monoclinic FeP3O11 (No. 15), at a temperature of 600 K
functional: r²SCAN+U
lattice contribution to the thermal conductivity: 1.5 W/m-K
phonon thermal conductivity of the isotopically pure crystal: 1.5 W/m-K
lattice thermal conductivity including grain-boundary scattering (100 nm grains): 1.4 W/m-K
lattice thermal diffusivity αL: 0.57 mm²/s
isochoric volumetric heat capacity: 2.63 MJ/(m³ K)
specific-heat-weighted anharmonic phonon linewidth in percent of frequency: 4.6

tetragonal Sc3C4 (No. 128), at a temperature of 600 K
functional: DFT-r2SCAN
ω at 50% κph accumulation (100 nm grains): 95 cm⁻¹
ω at 90% κph accumulation (100 nm grains): 210 cm⁻¹